{"compound": "In2TeSe", "space_group": "P-6m2", "method": "HSEsol", "computed bandgap [eV]": 0.72}
{"compound": "Tb2SnSe4", "space_group": "P2/m", "method": "HSE", "remark": "4f levels left out", "computed bandgap [eV]": 1.57}
{"compound": "Sc2Ir3Ga9", "space_group": "Cmcm", "method": "r²SCAN", "computed bandgap [eV]": 0.00}
{"compound": "Ba2SrTeO6", "space_group": "R-3", "method": "HSE", "computed bandgap [eV]": 5.28}